r2SCAN+rVV10 gives monoclinic Co₂NbS₃ (space group P2₁/m) a volume scaling exponent of the magnetic moment of 0.39 and a hydrostatic bulk modulus of 34.6 GPa.
DFT-r2SCAN gives SrNb5O8 (space group P4/m) a L* value of 69, an a* (CIELAB colour) of -2, a CIE b* of 0.00 and a chroma in the CIE L*a*b* colour space of 2.